Simulation summary

Mg5Sc4 (I4/mmm), (110) surface, 13.3 Å film by DFT-PBEsol => near-Fermi-level density of states (DOS, window half-width ≈ 0.2 eV) 1.351 states/eV per atom
SrMgPdSi₂ (I-4m2), (100) slab, film thickness 6.3 Å by mBEEF => near-Fermi-level density of states (DOS, window half-width ≈ 0.2 eV) 0.400 states/eV per atom
PtCu6 (R-3), (10-11) surface, 12.9 Å film by DFT-HSE06 => near-Fermi-level density of states (DOS, window half-width ≈ 0.2 eV) 0.246 states/eV per atom
CaCuBi (P4/nmm) by DFT (LDA) => near-Fermi-level density of states (DOS, window half-width ≈ 0.2 eV) 0.127 states/eV per atom